DFT results

[r2SCAN on r2SCAN+rVV10 geometries] Si(110), with one H on each top Si atom, Ru atom (bonded to 4 O) of intact adsorbed RuO4, coverage 0.80 per nm² (remark: at best metastable, as a reacted form is lower; a bond of the surface opens; less sure, as electrons probably drifted into a level that the hole pulls down): Q_Bader of Ru (final state, incl. core-hole charge) = 1.45 e, extra electrons in the adsorbate's Bader volumes with the core hole relative to the ground state (overestimate of charge transfer) = 0.82
[hybrid DFT (HSE06)] an N dangling bond (backed by two Si and one Al) with added F near the interface of Si3N4 on the polar faces of Al0.25Ga0.75N, 1.1 Å into the amorphous Si3N4 from interface 1, the metal face, (0001), of Al0.25Ga0.75N against Si3N4 (remark: one site in one model): net spin magnetic moment in charge state 0 = 0.00 μ_B, d_min of the F atom (bond to N, q = 0) = 1.441 Å, IAO atomic charge of F for the defect in charge state 0 = -0.22 e